Simulation summary

crystal  space group  system  functional  remark  result
Sc₂ZrIn  Pmm2  -  PET-OMat-S (machine-learned potential)  -  formation energy -0.20 eV atom⁻¹
MgSnCl₆  R-3  -  PET-MAD-S 1.6 (machine-learned potential)  -  atomic volume 23.6 A^3/atom
KNaCa₂F₂Br₄  Amm2  -  PBEsol  -  lowest optical phonon frequency at Γ (imaginary shown as negative) 36.96 cm-1; average high-frequency dielectric constant 2.784; mean long-wavelength refractive index 1.669
Ru₄CuAl₅  P4/mmm  -  optB88-vdW  doubtful: it includes the strain energy of another functional's geometry  formation energy -0.57 eV atom⁻¹
ordered Cd₀.₇₅Zn₀.₂₅O  P-43m  (110) in-plane biaxial strain of -1%  PBEsol  -  lowest optical phonon frequency at Γ (imaginary shown as negative) 70.41 cm-1
La₄SiGeS₂  I-4m2  -  r2SCAN  -  formation energy -1.70 eV atom⁻¹
Y₃Zn₂CdIn₆  C2/m  uniaxial strain ∥ [010]: +1%  r2SCAN+D3(BJ)-ATM  -  atomic volume 22.7 A^3/atom
TiSnS3Se  C2/m  -  PET-OMAD-S (machine-learned potential)  -  lowest optical phonon frequency at Γ (imaginary shown as negative) -48.22 cm-1
YHgO6I  P312  -  r2SCAN  -  calculated minimum direct band gap 2.253 eV
InAl2PAs2  P3m1  -  r2SCAN0  -  calculated Eg 2.42 eV
ordered K₀.₅Na₀.₅C  Pmmn  -  r2SCAN  -  atomic volume 19.9 A^3/atom
Ga₆AlSb₇  I-4m2  -  r2SCAN  -  calculated Eg 0.57 eV
Ag₄Al  Immm  P = 5 GPa  PBEsol  -  atomic volume 15.7 A^3/atom
NaAgSe  F-43m  -  HSE06  -  calculated minimum direct band gap 1.091 eV; direction-averaged hole mass mh (harmonic mean) 0.302 m_0
ZrHf₂W  P4/mmm  using the ZrTi₂W cell parameters  PBEsol  -  density of states within about 0.2 eV of the Fermi energy 1.304 states/eV per atom; mean carrier speed at the Fermi energy 4.362 10⁵ m/s; ħω_p (directional average) 7.082 eV; intraband plasma energy for polarisation parallel to the basal plane 7.631 eV; Drude plasma energy ħω_p along the c axis 5.832 eV; direction-averaged resistivity scaling figure of merit (ρ0λ) 5.051 10⁻¹⁶ Ω m²
TlFeB2O6  R-3  on the lattice of InFeB2O6  r2SCAN  -  lowest optical phonon frequency at Γ (imaginary shown as negative) 141.3 cm-1
W2Rh  Fd-3m  on the lattice of Cr2Rh  SevenNet-l3i5 (machine-learned potential)  without LO-TO splitting  highest phonon wavenumber at q = 0 (without LO–TO splitting) 471 cm-1
Pb₂IrRhN₂  Pmmm  -  vdW-DF  -  atomic volume 20.0 A^3/atom
BaNiIn  P6₃/mmc  -  r2SCAN+rVV10  -  density of states within about 0.2 eV of the Fermi energy 0.809 states/eV per atom
CaMgZn₂Al  I-4m2  -  r2SCAN  -  lattice constant a 4.281 angstrom; unit-cell parameter c 11.23 angstrom; crystal density 3.583 g cm⁻³; mean nearest-neighbour (NN) spacing 2.697 angstrom
SrAg₂Au  R3m  -  AM05  -  atomic volume 24.0 A^3/atom
ordered SnS₀.₄Se₀.₆  R-3m  -  r2SCAN+SOC  doubtful: it includes the strain energy of another functional's geometry  formation energy -0.40 eV atom⁻¹
CuAg₃Br₄Cl₄  C2/m  -  HSE06+D3(BJ)  -  calculated Eg 0.00 eV
SrMgAg₂  R-3m  -  PBEsol  -  elastic stiffness c13 20.00 GPa; elastic stiffness c33 44.39 GPa; elastic stiffness c44 16.25 GPa; ħω_p (directional average) 5.780 eV; intraband plasma energy for polarisation parallel to the basal plane 6.470 eV; Drude plasma energy ħω_p along the c axis 4.061 eV
SrPtWO6  P312  -  HSE06  -  lowest optical phonon frequency at Γ (imaginary shown as negative) 100.1 cm-1
SiGeO4  Cm  -  PBEsol  -  atomic volume 16.4 A^3/atom
MgPb₃Sn₂Se₆  P3m1  +5.4% [11-20]/[1-100] shear strain  HISS  doubtful: the cells may differ in a second way, such as a distortion that only some of them made, so their differences needn't come from the stated change  calculated Eg 0.28 eV
AlB2-type vanadium diboride  P6/mmm  uniaxial strain ∥ [0001]: +1.5%  PBEsol+DMFT  -  largest lasting magnetic moment of any d shell in the paramagnetic regime 0.158 Bohr magnetons; max. instantaneous d moment 1.767 Bohr magnetons; quasi-particle mass in units of the bare band mass 1.199
anhydrite (calcium sulfate)  -  uniaxial strain ∥ [100]: -0.8%  LC-ωPBE  -  calculated minimum direct band gap 14.42 eV
YCu3P  P4mm  -  HSE06  doubtful: it includes the strain energy of another functional's geometry  formation energy -0.57 eV atom⁻¹
ZnIn₃PSe₄  P1  -  BEEF-vdW  -  direction-averaged hole mass mh (harmonic mean) 0.292 m_0
KIrS₂  R3m  uniaxial strain ∥ [0001]: +1.5%  LDA  -  calculated minimum direct band gap 1.136 eV